Calculations on KMnCl3 (Pnma) with r²SCAN+U yield a largest local moment of 4.49 μB, a magnetization of 0.00 T and a magnetic energy difference ΔE = E_other − EFM (lowest-energy other order) of -31 meV per magnetic atom. Measurements on KMnCl3 (Pnma) find an ordered moment of 4.6 μB (α, for Mn).
Calculations on CuMo2Cl7 (P-1) with r²SCAN+rVV10 yield a mass per unit volume of 3.87 g/cm^3 and a cohesive energy per atom of 3.65 eV per atom.
With DFT-PBE, we obtain for Cs3NbSe4 (I-43m) a formation energy from the elements of -1.14 eV per atom.
Calculations on Na2Co3Sb2O7 (P3) with r²SCAN+U yield a magnetic moment per atom of 0.00 μB/atom.
With r²SCAN+U, we obtain for MnPtF6 (Fm-3m) a magnetic moment per atom of 0.00 μB/atom.
Calculations on Os3Sb2As4 (P2_1) with DFT-r2SCAN yield an incompressibility of 162 GPa.
Calculations on EuBO3 (Pnma) with the free ion's multiplets yield an effective magnetic moment of the free f ion at 300 K of 3.1 μB.
With r²SCAN+U, we obtain for Na2NiFe2O5 (P2_1/m) a mass per unit volume of 4.76 g/cm^3 and a ΔE vs. competing phases of 9 meV/atom.
With DFT-HSE06, we obtain for Sr4HgSn2 (R-3m) a calculated band-gap energy of 0.34 eV.
With DFT-r2SCAN, we obtain for Cs2ThI3Cl3 (Pmn2_1) a mass per unit volume of 4.07 g/cm^3, a ΔE vs. competing phases of 3 meV/atom and a cohesive energy per atom of 3.74 eV per atom.
Calculations on Ba2OsH6 (Fm-3m) with G0W0 with the Bethe-Salpeter equation (from r²SCAN) (remark: estimated for the indirect exciton, with the direct one at 2.80 eV) yield a calculated Eg^opt (G0W0+BSE) of 2.53 eV.
With DFT-r2SCAN, we obtain for CsLi2Sb (Fm-3m) a calculated band-gap energy of 1.11 eV.